Simulation summary

Zr3Ru2IrGa3 intermetallic (#189) by r²SCAN => second-order elastic constant C11 255 GPa, second-order elastic constant C12 134 GPa, second-order elastic constant C13 146 GPa, second-order elastic constant C33 186 GPa, second-order elastic constant C44 74.9 GPa
WPt12Cu3 intermetallic (#123) by r²SCAN => electron occupation of the 5d subshell per tungsten atom 4.8, W 5d-band center vs. EF (occupied states) -4.13 eV, electron occupation of the 5d subshell per platinum atom 8.9, Pt 5d-band center vs. EF (occupied states) -3.65 eV, electron occupation of the 3d subshell per copper atom 9.7, Cu 3d-band center vs. EF (occupied states) -2.26 eV
Sr3CoSb2O9 (#12) by r²SCAN+U => mass per unit volume 6.13 g/cm3
Sc4Ru2ZnGa intermetallic (#166) by r²SCAN => electric field gradient Vzz at Ru -0.06 ×10²¹ V/m², electric field gradient asymmetry η at the ruthenium nucleus 0.00, magnitude of e²qQ/h at the Ru site 0.633 MHz, highest-frequency Ru NQR line 0.190 MHz, electric field gradient Vzz at Zn 0.01 ×10²¹ V/m², electric field gradient Vzz at Ga -0.03 ×10²¹ V/m²
neodymium tungsten oxide Nd2WO6 (#15) by r²SCAN => Bader partial charge averaged over Nd sites 2.26 e, Bader partial charge averaged over W sites 3.05 e, Bader partial charge averaged over O sites -1.26 e
sodium lithium mercury bromide Na2LiHgBr5 (#36) by r²SCAN+rVV10 => V/N 27 Å³ per atom
YCo2GeSi (#107) by r²SCAN => electric field gradient Vzz at Ge 4.86 ×10²¹ V/m², electric field gradient asymmetry η at the germanium nucleus 0.00, magnitude of e²qQ/h at the Ge site 23.0 MHz, highest-frequency Ge NQR line 3.84 MHz, electric field gradient Vzz at Si 3.07 ×10²¹ V/m², electric field gradient asymmetry η at the silicon nucleus 0.00
yttrium copper scandium oxide YCu2ScO4 (#164) by r²SCAN => conduction-band density-of-states effective mass 2.4 mₑ, conduction-band effective DOS at room temperature 9.4e+19 cm^-3, gap to the next-higher conduction band 0.55 eV, hole effective mass mh* 3.4 mₑ, m*_DOS,h 16 mₑ, Nv at room temperature 1.5e+21 cm^-3